Task: estimate the r2SCAN+SOC result for substitutional Cl on the Se site (Cl_Se) in Hg4SeTe3 [Pmn21, no. 31] (1-in-4 replacement) (remark: doubtful).
Answer: ΔE_sub -0.06 eV

Q: What does DFT-r2SCAN give for substitutional Sn on the Al site (Sn_Al) in zinc aluminum selenide [I-42m, no. 121] (1-in-10 replacement)?
A: The ΔE_sub is 2.40 eV.